{"compound": "Ir(111)-supported Ir3Os with an applied strain of +2% at 200 °C", "method": "RPBE harmonic vibrations", "atop M–CO stretch frequency [cm^-1]": 489, "C–O stretching frequency of atop CO [cm^-1]": 2013}